Formula, Case, Method, Remark, Result
formation of SiF₂(OH)₂ and SiF(OH)₃ from HF and Si(OH)₃(OSiF₂(OH)) in an aqueous medium, "1 M in pure H2O, no dissociation, no explicit solvent waters", LC-ωPBE-D3(BJ)/SMD//B3LYP-D4, checked against only a few measurements; the continuum hydrates HF too weakly, ΔG_rxn at 25 °C -33.9 kJ/mol
the aqueous reaction H2O + GeH2(SiH3)2 → GeH2(OH)(SiH3) + SiH4, "undissociated molecules at 1 mol/L in pure water, no explicit solvent", PBE0-D3(BJ)/SMD//B3LYP-D4, checked against only a few measurements, ΔG_rxn at 25 °C 12.1 kJ/mol
reaction of Si(CH₃)₃(OSiF₃) with H₃PO₄ in aqueous solution to form Si(OH)(CH₃)₃ and SiF₃(OP(O)(OH)₂), "1 M in pure H2O, no dissociation, no explicit solvent waters", ωB97M-V/SMD//B3LYP-D4, checked against only a few measurements, ΔG_rxn at 25 °C 36.5 kJ/mol; electronic reaction energy ΔE 38.4 kJ/mol
the aqueous reaction HF + Si(NH2)3(OSiF3) → SiF4 + Si(OH)(NH2)3, "undissociated molecules at 1 mol/L in pure water, no explicit solvent", ωB97M-V/SMD//B3LYP-D4, checked against only a few measurements; the continuum hydrates HF too weakly, ΔG_rxn at 25 °C -1.8 kJ/mol; electronic reaction energy ΔE 5.8 kJ/mol
the aqueous reaction HF + Ti(OH)3(OHf(OH)3) → HfF(OH)3 + Ti(OH)4, "undissociated molecules at 1 mol/L in pure water, no explicit solvent", ωB97M-V/C-PCM//B3LYP-D4, checked against only a few measurements, ΔG_rxn at 25 °C -39.4 kJ/mol
the aqueous reaction CH3C(O)OOH + H16Si10 (SMILES [SiH2]1[SiH]2[SiH2][SiH]3[SiH2][SiH]1[SiH2][SiH]([SiH2]2)[SiH2]3) → CH3COOH + H16OSi10 (SMILES O1[SiH2][SiH]2[SiH2][SiH]3[SiH2][SiH]1[SiH2][SiH]([SiH2]2)[SiH2]3), "undissociated molecules at 1 mol/L in pure water, no explicit solvent", r2SCAN-D4/SMD//B3LYP-D4, checked against only a few measurements, ΔG_rxn at 25 °C -446.8 kJ/mol
process H₃PO₄ + GeF₃(OSiH₃) → P(O)(OH)₂(OGeF₃) + SiH₃(OH) in the aqueous phase, "1 M in pure H2O, no dissociation, no explicit solvent waters", r2SCAN-D4/SMD//B3LYP-D4, checked against only a few measurements, ΔG_rxn at 25 °C 18.2 kJ/mol
aqueous reaction Si(NH2)3(N(CH3)(SiH3)) + H3PO4 → SiH3(NHCH3) + Si(NH2)3(OP(O)(OH)2), "1 M in pure H2O, no dissociation, no explicit solvent waters", LC-ωPBE-D3(BJ)/SMD//B3LYP-D4, checked against only a few measurements, ΔG_rxn at 25 °C -87.2 kJ/mol
transformation of W(O)₂(OH)(OW(O)₂(OH)) into W(O)₂(OH)(OC(O)(CH₃)) by aqueous CH₃COOH with release of W(O)₂(OH)₂, "1 M in pure H2O, no dissociation, no explicit solvent waters", ωB97M-V/C-PCM//B3LYP-D4, checked against only a few measurements, ΔG_rxn at 25 °C 30.6 kJ/mol
formation of ZrFCl(OH)₂ and Zr(OH)₄ from HCl and Zr(OH)₃(OZrF(OH)₂) in an aqueous medium, "1 M in pure H2O, no dissociation, no explicit solvent waters", ωB97M-V/SMD//B3LYP-D4, checked against only a few measurements, ΔG_rxn at 25 °C -28.5 kJ/mol; electronic reaction energy ΔE -13.4 kJ/mol
process HCl + InCl₂(PH₂)(H₂O) → PH₃ + InCl₃(H₂O) in the aqueous phase, "1 M in pure H2O, no dissociation, no explicit solvent waters", ωB97M-V/C-PCM//B3LYP-D4, checked against only a few measurements, ΔG_rxn at 25 °C -46.0 kJ/mol
the aqueous reaction H2O2 + [Si(OH)3(OGa(OH)3)]⁻ → [Ga(OH)3(OOH)]⁻ + Si(OH)4, "undissociated molecules at 1 mol/L in pure water, no explicit solvent", ωB97M-V/C-PCM//B3LYP-D4, checked against only a few measurements, ΔG_rxn at 25 °C 25.8 kJ/mol
process CH₃C(O)OOH + SiH₃F → CH₃COOH + SiH₂F(OH) in the aqueous phase, "1 M in pure H2O, no dissociation, no explicit solvent waters", ωB97M-V/C-PCM//B3LYP-D4, checked against only a few measurements, ΔG_rxn at 25 °C -442.3 kJ/mol
process SiF(NHSiH₃)₃ + NH₃ → SiH₃(NH₂) + SiF(NH₂)(NHSiH₃)₂ in the aqueous phase, "1 M in pure H2O, no dissociation, no explicit solvent waters", LC-ωPBE-D3(BJ)/SMD//B3LYP-D4, checked against only a few measurements, ΔG_rxn at 25 °C 11.6 kJ/mol
reaction of H₃PO₄ with Si(OH)₂(NHSiH₃)₂ in aqueous solution to form SiH₃(NH₂) and Si(OH)₂(NHSiH₃)(OP(O)(OH)₂), "1 M in pure H2O, no dissociation, no explicit solvent waters", ωB97M-V/SMD//B3LYP-D4, checked against only a few measurements, ΔG_rxn at 25 °C -31.6 kJ/mol; electronic reaction energy ΔE -40.6 kJ/mol
process H₂O₂ + SiH₂(SiH₃)₂ → H₂O + SiH₂(SiH₃)(OSiH₃) in the aqueous phase, "1 M in pure H2O, no dissociation, no explicit solvent waters", ωB97M-V/SMD//B3LYP-D4, checked against only a few measurements, ΔG_rxn at 25 °C -490.0 kJ/mol; electronic reaction energy ΔE -505.6 kJ/mol